DFT results

According to PBEsol0, trigonal Ga2AlIn3Sb6 (space group P31m) (remark: doubtful: it includes the strain energy of another functional's geometry) has a mixing enthalpy with respect to P3m1 InGaSb2 and P3m1 InAlSb2 of -0.285 meV/atom.